Calculated properties

Q: What does PBE give for InGa2Al2AsP4 [Cm]?
A: The average bond length from As to its 4 closest atoms is 2.475 angstrom and the average bond length from P to its 4 closest atoms is 2.434 angstrom.

Q: What does PBE+D3(BJ) give for CdZnAs2S6 [C2]?
A: The average bond length from As to its 4 closest atoms is 2.246 angstrom.

Q: What does PBE give for In5GaAs6 [Cm, monoclinic]?
A: The average bond length from As to its 4 closest atoms is 2.649 angstrom.

Q: What does r2SCAN give for ordered In0.5Al0.5As [Cm, monoclinic]?
A: The average bond length from As to its 4 closest atoms is 2.552 angstrom.

Q: What does PBE give for MnSnSbAsO8 [Cm]?
A: The average bond length from As to its 4 closest atoms is 1.740 angstrom and the average bond length from Sb to its 4 closest atoms is 1.915 angstrom.

Q: What does PBE give for ordered In0.5Ga0.5P0.25As0.75 [C2, monoclinic]?
A: The average bond length from As to its 4 closest atoms is 2.579 angstrom.

Q: What does PBE give for ordered CdSnAs0.5P1.5 [C2, monoclinic]?
A: The average bond length from As to its 4 closest atoms is 2.660 angstrom and the average bond length from P to its 4 closest atoms is 2.577 angstrom.

Q: What does PBEsol give for InGaAsSb [Pm]?
A: The average bond length from As to its 4 closest atoms is 2.582 angstrom.

Q: What does PBE give for InGa5As3Sb3 [Cm]?
A: The average bond length from As to its 4 closest atoms is 2.577 angstrom.